DFT results

Formula	Space group	System	Functional	Remark	Result
Y3SnAs4	Pm-3m	-	HSE	doubtful: it includes the strain energy of another functional's geometry	alloy formation enthalpy from the Fm-3m parent compounds SnAs and YAs 65.37 meV atom⁻¹
wurtzite boron nitride	-	+1.2% [1-100] uniaxial strain	BLYP	-	strain-induced change in total energy 2.485 meV atom⁻¹; uniaxial tensile stress (negative in compression) 10.48 GPa
In2Ga2Se3Te	Cm	-	HSE06+D3(BJ)	-	bulk modulus 34 GPa
Ta3Ir5	Amm2	-	GGA-PBEsol	-	atomic volume 15.2 A^3/atom
Ti3Pt2CoAl3	P-62m	-	HSE	without LO-TO splitting	highest Γ-point phonon frequency 390 cm^-1
RbLiZnF6	P312	on the lattice of RbLiHgF6	r²SCAN	doubtful: two programs disagree under PBEsol	electronic density of states near the Fermi level (within about 0.2 eV) 1.210 states/eV per atom
MgYAu2	Fm-3m	-	SCAN	-	electronic density of states near the Fermi level (within about 0.2 eV) 0.464 states/eV per atom; average Fermi velocity 8.419 10⁵ m/s
HfSe3	P21/m	+2.25% shear strain between [100] and [010]	r2SCAN+D3(BJ)	-	nearest-neighbor distance averaged over all atoms 2.531 Å; minimum distance from Hf to its nearest neighbors 2.706 Å; distance from Hf to its farthest first-shell neighbor 2.872 Å